(2×1)-reconstructed Si(100) surface with each dimer atom capped by one Cl, surface Si atom (bonded to 3 Si, and to I of the adsorbate; 1.9 Å below the adsorbate-free surface's top heavy atom) beside reacted HfI4 (split into ClHfI3 (with Cl from the slab, with no bond to the surface) and I (on Si)), adsorbate coverage of 0.85 per nm²
functional: HSE06 ΔSCF on r2SCAN+rVV10 geometries
remark: its lab check passed, but had no case like this; other products may be lower
Si 2p3/2 core ionization energy (relative to the vacuum level of the surface with no adsorbate, calibrated using one experimental peak): 105.71 eV
ΔBE(Si 2p3/2) vs. the substrate peak: 0.64 eV

amorphous SiO2 surface with Si-CH3 species at an areal density of 4.1 nm⁻², surface Si atom (bonded to 3 O, and to C of the adsorbate; 1.2 Å below the adsorbate-free surface's top heavy atom) beside reacted InMe3 (split into C2H6In (on O) and CH3 (on Si)), adsorbate coverage of 0.69 per nm²
functional: HSE06 ΔSCF on r2SCAN+rVV10 geometries
remark: its lab check passed, but had no case like this; one small patch, and a learned potential made the glass; other products may be lower
Si 2p3/2 core ionization energy (relative to the vacuum level of the surface with no adsorbate, calibrated using one experimental peak): 107.40 eV
ΔBE(Si 2p3/2) vs. the substrate peak: -0.70 eV